DFT results

* ZrTa3Si4 in Pm: revTPSS (remark: doubtful: it includes the strain energy of another functional's geometry) formation energy -0.64 eV per atom
* SnReSSe3 in P3m1: PBE+D3(BJ) formation energy -0.09 eV per atom
* Ti3TaSi8 in C222, No. 21: PBEsol formation energy -0.65 eV per atom
* B2NP in P-6m2, No. 187: rev-vdW-DF2 formation energy 0.11 eV per atom
* Sn4SiGe3 in Pm: PBEsol formation energy 0.05 eV per atom
* CuTaO3 in R-3c, No. 167: PBE formation energy -2.02 eV per atom
* Ga2Al4PAs5 in P3m1, No. 156: MACE-MPA-0 (machine-learned potential) formation energy -0.46 eV per atom
* MgHg2Zn5Te8 in P3m1, No. 156: PBEsol (remark: doubtful: it includes the strain energy of another functional's geometry) formation energy -0.35 eV per atom